Simulation summary

Co substituted on the Al sublattice at the Al-terminated θ-CuAl2(001) ‖ TiN(001) coincidence interface, 1 solute per 0.72 nm², 1:4 surface unit cell match, twist angle 0°, TiN strain 0.3% and 0.3% | r2SCAN meta-GGA (remark: this method missed its lab check; an idealized interface, with no sites tried inside the TiN) | Rice-Wang change in the work of separation per solute atom (negative if embrittling) (solute on the CuAl2 fracture surface) 0.52 eV | change in the work of separation per area (solute on the CuAl2 fracture surface) 0.12 J/m²